DFT (r2SCAN) gives neutral antisite germanium on the cobalt sublattice (Ge_Co) (9-fold site) in cobalt germanide Co₂Ge in No. 129 (cell size N_atoms = 24) an electronic DOS in a window of about ±0.4 eV centered on the Fermi energy of 0.772 states/eV per atom, a near-EF spin polarization of -48.55 %, a net spin magnetization integrated over the cell of 14.29 Bohr magnetons and a largest single-site spin moment (m_max) of 1.426 Bohr magnetons.
r²SCAN+rVV10 gives B substituting for C in V4Au2CN in P-3m1 (1 in 4) an electronic DOS in a window of about ±0.4 eV centered on the Fermi energy of 0.652 states/eV per atom.
r²SCAN+rVV10 predicts that TiCoAgAl intermetallic in No. 99 has an electronic DOS in a window of about ±0.4 eV centered on the Fermi energy of 0.835 states/eV per atom.
optPBE-vdW gives Y4PdGa12 in Im-3m (remark: doubtful) an electronic DOS in a window of about ±0.4 eV centered on the Fermi energy of 0.265 states/eV per atom.
hybrid DFT (HSE06) gives gallium replacing indium (Ga_In) in Sr₂Pt₄Zn₃In intermetallic in No. 115 (1 out of 4) an electronic DOS in a window of about ±0.4 eV centered on the Fermi energy of 0.297 states/eV per atom.
HISS gives silver replacing iridium (Ag_Ir) (site 1 of 2) in W₂Ir₃Co₃ intermetallic in No. 38 (1 out of 12) an electronic DOS in a window of about ±0.4 eV centered on the Fermi energy of 0.291 states/eV per atom, a near-EF spin polarization of 23.97 %, a net spin magnetization integrated over the cell of 20.46 Bohr magnetons and a largest single-site spin moment (m_max) of 2.182 Bohr magnetons.
hybrid DFT (HSE06) gives neutral antisite lanthanum on the indium sublattice (La_In) (12-fold site) in LaCoIn₅ intermetallic in No. 123 (cell size N_atoms = 28) an electronic DOS in a window of about ±0.4 eV centered on the Fermi energy of 0.417 states/eV per atom.
DFT (r2SCAN) gives orthorhombic RuB₂ an electronic DOS in a window of about ±0.4 eV centered on the Fermi energy of 0.230 states/eV per atom.
r²SCAN+rVV10 predicts that ruthenium replacing germanium (Ru_Ge) in L12 Fe₃Ge (1 out of 8) has an electronic DOS in a window of about ±0.4 eV centered on the Fermi energy of 0.567 states/eV per atom, a near-EF spin polarization of -18.26 % and a largest single-site spin moment (m_max) of 2.734 Bohr magnetons.
hybrid DFT (HSE06) gives cobalt replacing iron (Co_Fe) in iron copper sulfide FeCu₄S₄ in No. 121 (1 out of 4) an electronic DOS in a window of about ±0.4 eV centered on the Fermi energy of 0.238 states/eV per atom, a near-EF spin polarization of 59.84 %, a net spin magnetization integrated over the cell of 17 Bohr magnetons and a largest single-site spin moment (m_max) of 3.608 Bohr magnetons.
DFT (r2SCAN) predicts that lead replacing silver (Pb_Ag) in HfCo₄Ag intermetallic in No. 216 (1 out of 4) has an electronic DOS in a window of about ±0.4 eV centered on the Fermi energy of 0.834 states/eV per atom, a near-EF spin polarization of -51.95 %, a net spin magnetization integrated over the cell of 23.9 Bohr magnetons and a largest single-site spin moment (m_max) of 1.774 Bohr magnetons.
HSE06+D3(BJ) predicts that I substituting for Se (site 3 of 3) in NbMo3S2Se6 in P-6m2 (1 in 18) has an electronic DOS in a window of about ±0.4 eV centered on the Fermi energy of 0.251 states/eV per atom.
DFT (r2SCAN) gives manganese replacing copper (Mn_Cu) in rhodium copper silicide Rh₂CuSi in No. 225 (1 out of 8) an electronic DOS in a window of about ±0.4 eV centered on the Fermi energy of 0.372 states/eV per atom, a near-EF spin polarization of -0.98 %, a net spin magnetization integrated over the cell of 5.226 Bohr magnetons and a largest single-site spin moment (m_max) of 3.930 Bohr magnetons.
DFT (r2SCAN) gives tin replacing germanium (Sn_Ge) in magnesium yttrium germanide MgYGe in No. 139 (1 out of 10) an electronic DOS in a window of about ±0.4 eV centered on the Fermi energy of 0.317 states/eV per atom.
TM gives Cl substituting for Se (site 2 of 4) in TaWSe2Te2 in P3m1 (1 in 12) an electronic DOS in a window of about ±0.4 eV centered on the Fermi energy of 0.403 states/eV per atom.
DFT (r2SCAN) gives Zr substituting for Ta in Hf2TaMoSi2 in Pmc21 (1 in 4) an electronic DOS in a window of about ±0.4 eV centered on the Fermi energy of 0.330 states/eV per atom.
HSEsol gives a neutral vacant molybdenum site (Va_Mo) (next to 1 C and 2 N) in Ti₅Mo₃C₂N₂ in No. 5 (cell size N_atoms = 36) an electronic DOS in a window of about ±0.4 eV centered on the Fermi energy of 0.416 states/eV per atom.
r²SCAN+SOC predicts that silver replacing palladium (Ag_Pd) in ZrPd₂Au intermetallic in No. 139 (1 out of 16) has an electronic DOS in a window of about ±0.4 eV centered on the Fermi energy of 0.342 states/eV per atom.
WC predicts that a neutral vacant strontium site (Va_Sr) (12-fold site) in Sr₃Mg₂Au₄Ga₂ intermetallic in No. 164 (cell size N_atoms = 33) has an electronic DOS in a window of about ±0.4 eV centered on the Fermi energy of 0.497 states/eV per atom.
hybrid DFT (HSE06) gives a neutral vacant titanium site (Va_Ti) in ordered Hf₀.₂Ti₀.₈C in No. 87 (cell size N_atoms = 40) an electronic DOS in a window of about ±0.4 eV centered on the Fermi energy of 0.169 states/eV per atom.
DFT (r2SCAN) predicts that iron replacing cobalt (Fe_Co) (site 4 of 8) in Co₄NiCu intermetallic in No. 156 (Fe doping level: 12.5%) has an electronic DOS in a window of about ±0.4 eV centered on the Fermi energy of 0.751 states/eV per atom, a near-EF spin polarization of -64.08 %, a net spin magnetization integrated over the cell of 16.39 Bohr magnetons and a largest single-site spin moment (m_max) of 2.802 Bohr magnetons.
HSE12 gives a neutral Pt-on-Ge antisite in Pt4GeSi in P4/mmm (24-atom cell) an electronic DOS in a window of about ±0.4 eV centered on the Fermi energy of 0.270 states/eV per atom.
DFT (r2SCAN) gives the chromium iron gallium nitride Cr₂FeGaN in No. 123 an electronic DOS in a window of about ±0.4 eV centered on the Fermi energy of 0.706 states/eV per atom, a near-EF spin polarization of -4.54 % and a largest single-site spin moment (m_max) of 2.432 Bohr magnetons.
DFT (r2SCAN) predicts that Zr₂CoNiPd₂Ge₃ in No. 38 has an electronic DOS in a window of about ±0.4 eV centered on the Fermi energy of 0.580 states/eV per atom.
DFT (PBEsol) predicts that a neutral native copper interstitial (Cuᵢ) in Ag₇Cu intermetallic in No. 139 (cell size N_atoms = 32) has an electronic DOS in a window of about ±0.4 eV centered on the Fermi energy of 0.277 states/eV per atom.
optB86b-vdW gives antimony replacing silicon (Sb_Si) in ordered Sn₀.₅Ge₀.₂₅Si₀.₂₅ in No. 187 (1 out of 8) (remark: doubtful) an electronic DOS in a window of about ±0.4 eV centered on the Fermi energy of 0.194 states/eV per atom.
DFT (r2SCAN) predicts that cadmium replacing nickel (Cd_Ni) in CsCl-type NiAl (1 out of 16) has an electronic DOS in a window of about ±0.4 eV centered on the Fermi energy of 0.393 states/eV per atom.
DFT (r2SCAN) gives a neutral Al-on-Ir antisite in IrCoNi2Al4 in I4mm (32-atom cell) an electronic DOS in a window of about ±0.4 eV centered on the Fermi energy of 0.459 states/eV per atom.
N12 gives a neutral Bi vacancy in Zr6GaBi2 in P-62m (27-atom cell) an electronic DOS in a window of about ±0.4 eV centered on the Fermi energy of 0.744 states/eV per atom.
DFT (LDA) gives iodine replacing tellurium (I_Te) (site 1 of 2) in Sc₄SbTe₃ in No. 12 (1 out of 18) an electronic DOS in a window of about ±0.4 eV centered on the Fermi energy of 0.736 states/eV per atom.
hybrid DFT (HSE06) gives La₈Sb₅Te in No. 82 an electronic DOS in a window of about ±0.4 eV centered on the Fermi energy of 0.808 states/eV per atom.
DFT (PBEsol) gives a neutral vacant ruthenium site (Va_Ru) (next to 8 Si) in ordered RuGe₀.₁₂₅Si₀.₈₇₅ in No. 123 (cell size N_atoms = 32) an electronic DOS in a window of about ±0.4 eV centered on the Fermi energy of 0.259 states/eV per atom.